First-principles data

| formula | space group | method | theoretical electronic band gap E_g with SOC included [eV] |
|---|---|---|---|
| Mg5SnO4(BO3)2 | C2/m, #12 | hybrid DFT (HSE06) | 5.91 |
| MgZn2Sb2 | P-3m1, #164 | hybrid DFT (HSE06) | 0.00 |
| Yb3GeO | Pnma | DFT (r2SCAN) | 0.00 |
| HfZrSb | Pnma, #62 | DFT (r2SCAN) | 0.00 |
| Ra2NiPaO6 | Fm-3m, #225 | r²SCAN+U | 0.00 |
| ordered Ba0.5Sr0.5Au2 | Immm, #71 | DFT (r2SCAN) | 0.00 |
| Sc6HfIn | P4/mmm, #123 | DFT (r2SCAN) | 0.00 |
| Sn3Te2S | Immm | r²SCAN+rVV10 | 0.10 |
| ScRhIrGa | F-43m | DFT (r2SCAN) | 0.00 |
| Ba2MgSn | Fm-3m, #225 | hybrid DFT (HSE06) | 0.00 |
| C6H16Cl2N12O | Cmc21 | hybrid DFT (HSE06) | 5.64 |
| Ni2AgSn4 | R-3m, #166 | DFT (r2SCAN) | 0.00 |
| GaSnPo | R-3m, #166 | hybrid DFT (HSE06) | 0.17 |
| YbCuBi | P63mc, #186 | DFT (r2SCAN) | 0.00 |
| Ag3TeS3 | P21/m, #11 | hybrid DFT (HSE06) | 0.00 |
| Mn6Sn2CN | P4/mmm | DFT (r2SCAN) | 0.00 |
| Cu3Mn3Te2O16 | Cm | r²SCAN+U | 0.00 |
| Pt2CuZn5 | I4/mmm, #139 | DFT (r2SCAN) | 0.00 |
| AcCuSn | P63/mmc, #194 | DFT (r2SCAN) | 0.00 |
| Cu3Te4 | C2/m, #12 | r²SCAN+rVV10 | 0.00 |
| ScMgAu2 | P4/mmm, #123 | DFT (r2SCAN) | 0.00 |
| Sc5Si2Sb | I4/mcm, #140 | DFT (r2SCAN) | 0.00 |
| Pd8AuBi2 | C2/m, #12 | DFT (r2SCAN) | 0.00 |
| KPu2SnCl8 | P2/m, #10 | r²SCAN+U | 0.00 |